Q: What does DFT-r2SCAN give for interstitial N at the Σ3 (112)[1-10] symmetric tilt grain boundary in L12 Al3Sc (lowest-energy site, one solute atom per 1.64 nm²)?
A: The shortest N-Al distance from the solute is 1.95 Å, the shortest N-Sc distance from the solute is 2.16 Å and the Voronoi volume of the N solute is 9.6 Å³.

Task: estimate the DFT-r2SCAN result for interstitial N at the metastable form of the coincidence interface of Al3Sc(111) with N-terminated wurtzite AlN(000-1) (ground-state solute site, one solute per 1.16 nm² of interface, lattice-matched at 4:13 surface cells with a 13.9° twist, AlN strained by 3.2% and 3.2%) (remark: an idealized interface, with no sites tried inside the AlN; the clean interface may be only metastable).
Answer: shortest N-Al distance from the solute 1.93 Å, shortest N-Sc distance from the solute 2.02 Å, Bader charge of the N solute -2.00 e and Voronoi volume of the N solute 12.6 Å³